First-principles data

At the harmonic transition-state theory on r²SCAN+rVV10//rev-vdW-DF2 level, the surface reaction Al(CH3)3(ads) + RuF5(ads) → Al(CH3)3F(ads) + RuF4(ads) on Al-terminated RuAl(100) (remark: the same calculation in rev-vdW-DF2 missed its lab check on barriers; DFT didn't follow the whole path) shows a log10 of the backward rate constant in s⁻¹ (300 °C, per site at unit coverages) of -6.5.